First-principles data

r²SCAN gives the Al_Cu–Cl_Cu defect pair in Cu (space group Fm-3m) (108-site supercell, 4.46 Å apart, on lattice sites 4.37 Å apart, sharing 2 host neighbours) a shortest Cl-Cu distance of 2.56 Å and a displacement of Cl off the lattice site of 0.07 Å.